Calculated properties

compound, symmetry, system, method, remark, result
MgPdGa, Pnma, "(100) surface plane, t_film = 5.8 Å", r²SCAN+rVV10+SOC, -, average DOS within approximately ±0.2 eV of the Fermi level 0.451 states/eV per atom
Nb2Pd9Zn, P4/mmm, "neutral O interstitial, 24-atom cell, from the pure elements", MACE-MPA-0 (machine-learned potential), -, formation energy E_f -0.45 eV
Cd7ZnSe5Te3, P3m1, "neutral point defect Te_Cd (site 7 of 7), 48 atoms/cell", HSE06 hybrid DFT, -, average outward displacement of the defect's nearest neighbors 0.170 Å; largest displacement of a host atom 0.272 Å
Ta3WO6, R3, -, DFT-LDA, "doubtful: the cells may differ in a second way, such as a distortion that only some of them made, so their differences needn't come from the stated change", average DOS within approximately ±0.4 eV of the Fermi level 0.530 states/eV per atom
AgGa3Al, P63mc, -, r²SCAN+D4, doubtful, average DOS within approximately ±0.4 eV of the Fermi level 0.303 states/eV per atom
Ni3Cu2Al, P-3, "neutral H interstitial, 36-atom cell, from the pure elements", DFT-LDA, doubtful: it includes the strain energy of another functional's geometry, formation energy E_f -0.95 eV
HgSnBi2, Fm-3m, "Ga substituting for Sn, 1 in 8", r²SCAN+SOC, -, average DOS within approximately ±0.4 eV of the Fermi level 0.603 states/eV per atom
TbTaO4, C2/c, "(010) surface plane, t_film = 10.9 Å", r2SCAN meta-GGA, doubtful: the cell isn't fully relaxed, E_vac − E_VBM 5.27 eV
C3NH5Br, -, two-dimensional crystal, r2SCAN meta-GGA, -, lattice parameter along the a axis 5.616 Å; unit cell dimension b 8.928 Å; thickness t measured between outermost atomic centres 3.855 Å
RhPt8Pd2, C2/m, "(001) surface plane, t_film = 17.8 Å", r2SCAN meta-GGA, -, mean nearest-neighbour (NN) spacing 2.710 Å; vertical distance between the film's topmost and bottommost nuclei 16.92 Å; minimum atomic pair distance r_min 2.603 Å
Ti2Al3, P4/m, "(110) surface plane, t_film = 13.3 Å", DFT (PBEsol), -, surface energy γ 2.38 J/m^2
In4P2AsSb, P3m1, "neutral point defect Sb_In (next to 1 As and 3 Sb), 32-atom cell, μi = μi(pure element)", WC, doubtful: it includes the strain energy of another functional's geometry, formation energy E_f 1.22 eV
Hf3Sn2S5Se5, P3m1, "point defect Cr_Sn (site 2 of 2), 1/6 substitution", PET-OMat-S (machine-learned potential), doubtful: it includes the strain energy of another functional's geometry, energy of substitution -0.24 eV
W2VSnS8, Imm2, "neutral point defect v_S (site 4 of 4), 24 atoms/cell", r²SCAN+rVV10, -, total spin moment ms of the cell 2.002 μB; maximum atom-resolved spin moment 1.230 μB
YPd3AuB, P6/mmm, "point defect Hf_Y (18-fold site), 1/6 substitution", HSE06 hybrid DFT, doubtful: it includes the strain energy of another functional's geometry, energy of substitution 1.83 eV
Ca2Ir5B4, Fmmm, "neutral point defect V_Ir (site 3 of 3), 44 atoms/cell", r2SCAN meta-GGA, -, average outward displacement of the defect's nearest neighbors 0.006 Å; largest displacement of a host atom 0.123 Å
MgSc2In, Pmmm, -, PET-OMat-S (machine-learned potential), -, bulk modulus 57 GPa
Sr3La4O9, R3, "neutral point defect Sr_La (site 2 of 4), 32 atoms/cell", r²SCAN+D4, -, total spin moment ms of the cell 1 μB; maximum atom-resolved spin moment 0.142 μB
Au4Cu, I4/m, "(100) surface plane, t_film = 6.4 Å", r2SCAN meta-GGA, -, workfunction 4.85 eV
YScCu2O4, P-3m1, "(11-20) surface plane, t_film = 8.4 Å", HISS, -, computed lowest direct band-gap energy E_dir 3.889 eV
Pt3PdSe8, R-3m, "two-dimensional crystal, 1 ML", optB86b-vdW, -, E_vac − E_VBM 5.74 eV
Cd3Hg2SeTe4, R3m, -, PET-OMAD-S (machine-learned potential), -, ΔEf -0.30 eV per atom
La2Ni2O5, C2/c, "point defect N_O (4-fold site), 1/20 substitution", HSE06 hybrid DFT, -, computed widest gap in the density of states around EF 0.875 eV; computed electronic gap between occupied and empty levels 0.875 eV; total spin moment ms of the cell 7 μB; maximum atom-resolved spin moment 1.694 μB
K4MnCl6, Im-3m, -, HSE06 hybrid DFT, -, computed widest gap in the density of states around EF 4.642 eV; computed electronic gap between occupied and empty levels 4.642 eV; maximum atom-resolved spin moment 4.620 μB
Ta2Co3Cu3, Cm, -, DFT (PBEsol), -, minimum atomic pair distance r_min 2.481 Å
chalcopyrite BeGeN2, -, "(110) surface plane, t_film = 8.9 Å", OFR2, -, conduction band minimum below the vacuum level 3.72 eV
Cd5HgS2Se4, P1, -, Stillinger-Weber (force field), -, bulk modulus 56 GPa
Zr2Ta3Ge4, P21/c, -, PET-OMAD-S (machine-learned potential), -, minimum optical phonon frequency ω_min at the Γ point (imaginary modes negative) 81.40 cm^-1
Mg3Hg2ZnTe6, P3m1, "neutral point defect V_Mg (site 3 of 3), 36 atoms/cell", r2SCAN meta-GGA, "doubtful: the moment doesn't fit the electron count, so bands are partly filled on this k-mesh", total spin moment ms of the cell 1.585 μB; maximum atom-resolved spin moment 0.219 μB
ferroelectric LiTaO3, R3c, "point defect Ga_Li, 1/8 substitution", TM, doubtful: it includes the strain energy of another functional's geometry, energy of substitution 4.58 eV
SrPdZnSn2, P4/nmm, -, MACE-MPA-0 (machine-learned potential), -, minimum optical phonon frequency ω_min at the Γ point (imaginary modes negative) 26.36 cm^-1
CuInSSe, I212121, "point defect Pb_Cu, 1/8 substitution", r2SCAN meta-GGA, -, energy of substitution 1.55 eV